First-principles data

Task: estimate the PBEsol result for CsK2BiF6 [R3].
Answer: electron effective mass m* 1.43 m_e